r²SCAN + spin-orbit coupling gives Ba3Bi2MgO9 in P-3m1, #164 (remark: The undoped crystal's own electrons and holes change the coefficient by 10 μV/K or more up to 10²¹ per cm³ at 300 K, up to 10²¹ at 600 K and up to 10²¹ at 900 K, and the second set's often at heavier doping and lower temperature too. Those values, of which some even have their sign reversed, hang on the overlap, and on giving electrons and holes the same relaxation time. r2SCAN can close a real gap. HSE06 gives these bands a gap of 0.74 eV) a undoped Seebeck coefficient (a, 300 K) of -21 μV/K, a undoped Seebeck coefficient (a, 600 K) of -37 μV/K, a undoped Seebeck coefficient (a, 900 K) of -48 μV/K, a undoped Seebeck coefficient (c, 300 K) of -30 μV/K, a undoped Seebeck coefficient (c, 600 K) of -45 μV/K and a undoped Seebeck coefficient (c, 900 K) of -53 μV/K.

r2SCAN predicts that Ca3Ta2O8 in I41/a has a nearest neighbours (Ta–O) of 1.88 Å and a nearest neighbours (Ca–O) of 2.17 Å.